initially bare diamond(100), with symmetric dimers (2×1), after adsorbing 4.0 HF per nm², removal of one surface atom as CF(g), 1.01 nm² cell | RPBE//r²SCAN+rVV10 (remark: not checked against measurements; an upper bound; its electronic state is in doubt; r2SCAN+rVV10's magnetism here may be an artefact) | ΔE_rem (minimum over sites found, any ligands supplied by the surface) 7.87 eV